Formula & Symmetry & System & Method & Result \\
\hline
(010)-oriented Ga$_2$NP surface & Cm & 8.8 Å film & r2SCAN+rVV10 & surface energy 0.84 J/m² \\
(11-20)-oriented GaCaLiF$_6$ surface & P312 & 7.6 Å film & r2SCAN-L & electron affinity 2.81 eV \\
YRh2PtB & P2/m & - & GAM & density of states within about 0.4 eV of the Fermi level 0.124 states/eV per atom \\
CuPd & R-3m & neutral Pd vacancy (V$_\text{Pd}$), 32-atom cell, Pd-rich & PET-OMat-S (machine-learned potential) & defect formation energy 1.54 eV \\